DFT results

With r²SCAN, we obtain for Al_Si in NiSi (space group Pnma, #62) (MnP-type structure, 96-site supercell) (remark: not checked against measurements) a site preference energy (by which it's more stable than Al on Ni's site, in the Si-rich limit) of 1.49 eV and a site preference energy (by which it's more stable than interstitial Al, in the Si-rich limit) of 3.09 eV.
Calculations on the pre-reaction complex of the gas-phase insertion NbI5 + SiF2 → Nb(SiF2I)I4 (total electron spin 0) with ωB97M-V//ωB97X-D3(BJ) (remark: not checked against measurements) yield an enthalpy at 298 K relative to the separated reactants of -30.9 kJ/mol.
With PBE0-D3(BJ)/SMD//B3LYP-D4, we obtain for the aqueous reaction SiF2(GeH3)2 + H2O2 → SiF2(GeH3)(OGeH3) + H2O (undissociated molecules at 1 mol/L in pure water, no explicit solvent) (remark: checked against only a few measurements) a Gibbs energy of reaction at 25 °C of -454.5 kJ/mol.
Calculations on cyclo[SiSiSi]* ring opening to SiSiSi* over Mo(321) with harmonic transition-state theory on rev-vdW-DF2 (remark: this method missed its lab check on barriers; an adsorbate's atoms are at most weakly bonded to each other; the saddle has no imaginary mode on a rigid slab) yield a log10 of the forward rate constant in s⁻¹ (200 °C) of 11.5, a log10 of the forward rate constant in s⁻¹ (300 °C) of 11.7, a log10 of the forward rate constant in s⁻¹ (400 °C) of 11.8 and a log10 of the backward rate constant in s⁻¹ (300 °C) of -1.5.
Calculations on an In atom (bonded to 5 O; to 6 O without the defect; 2.32 Å from the defect) at an O vacancy (charge +2; the missing O was bonded to 3 In and 1 Ga; nearest metals Ga at 2.2 Å, In at 2.2 Å, In at 2.3 Å, In at 2.6 Å and Ga at 3.4 Å) in amorphous form of InGaZnO4 with HSE06 on r²SCAN geometries (remark: such values missed their lab check, which had only other elements; a learned potential made the glass) yield a quadrupole coupling C_Q of ¹¹⁵In of -204 MHz.
Calculations on a surface Co atom (bonded to 9 Co, and to 2 C of the adsorbate; 0.2 Å above the adsorbate-free surface's top heavy atom) beside intact adsorbed acetylacetone (enol) on clean (0001) surface of cobalt (1.19 nm⁻² coverage) with PBEsol ΔSCF on r²SCAN+rVV10 geometries (remark: its lab check passed, but had no case like this; about the mean of a spin-split line) yield a core-level Co 2p3/2 binding-energy shift (relative to the substrate's own line) of -0.08 eV.
With HSE06 (partly with r²SCAN force constants) + T-matrix and Boltzmann transport, we obtain for Cr_Al in AlN (defect conc. 1E20/cm3, q = +1, 2 unpaired e⁻, excl. free-carrier scattering) (remark: the same calculation in r2SCAN missed its lab check on dopants that give free carriers; the defect's scattering is probably a little low; leaves out scattering by the defect's spin or reorientation) a mean phonon-defect scattering rate (2 THz) of 0.20 ns⁻¹, a mean phonon-defect scattering rate (3 THz) of 1.3 ns⁻¹, a mean phonon-defect scattering rate (4 THz) of 5.7 ns⁻¹, a mean phonon-defect scattering rate (6 THz) of 97 ns⁻¹, a mean phonon-defect scattering rate (8 THz) of 62 ns⁻¹ and a mean phonon-defect scattering rate (12 THz) of 52 ns⁻¹.
Calculations on one added water molecule (whole or as two hydroxyls) in amorphous In-Ga oxide (In:Ga = 1:1) (at a site beside a void where it rests at charge 0 as two hydroxyls, with O bonded to Ga at 1.86 Å, In at 2.05 Å, and O bonded to In at 2.12 Å, In at 2.17 Å, Fermi level at the conduction band minimum, against water vapour) with HISS (remark: a learned potential made the glass; not checked against measurements, and a related check on crystals missed; without dispersion; one site in one model; includes a lasting rearrangement of the glass) yield a formation energy (charge 0) of -1.29 eV.